DFT results

HfVSiGe (Pmm2, no. 25), on the lattice of TiVSiGe / BLYP / density of states N(E) averaged over approximately EF ± 0.2 eV: 0.734 states/eV per atom
Ga3NAs2 (Imm2, no. 44) / PBEsol+D3(BJ) / density of states N(E) averaged over approximately EF ± 0.2 eV: 0.030 states/eV per atom
BaSn2PAs (P4mm) / LDA (remark: doubtful) / density of states N(E) averaged over approximately EF ± 0.2 eV: 0.428 states/eV per atom
intermetallic TaTiRe2 (P2/m, no. 10), -1.5% biaxial strain in the (001) plane / r2SCAN / density of states N(E) averaged over approximately EF ± 0.2 eV: 0.454 states/eV per atom